Simulation summary

Q: What does LDA give for BeCd2Hg2Te5 (space group P1) (remark: doubtful: it includes the strain energy of another functional's geometry)?
A: The formation energy referenced to the I-4 phases of BeCd4Te5 and BeHg4Te5 is 1.485 meV atom⁻¹.